compound, space group, system, theory, remark, result
rhombohedral perovskite AlLaO3, -, "N_O-V_La complex, in its lowest form at each charge", r2SCAN meta-GGA, "rough, as the host's stress is far from linear; its two charges lie on unlike sites or axes; not checked against measurements", pressure coefficient of the transition level's height above the valence band (+1/-3) 0 meV/GPa; pressure coefficient of the transition level's depth below the conduction band (+1/-3) -5 meV/GPa
α-quartz SiO2, P3221, "Ga on Si's site next to S on O's site, in its lowest form at each charge", r2SCAN meta-GGA, depends on the cell's size; not checked against measurements, pressure coefficient of the transition level's height above the valence band (+1/0) 156 meV/GPa; pressure coefficient of the transition level's depth below the conduction band (+1/0) -63 meV/GPa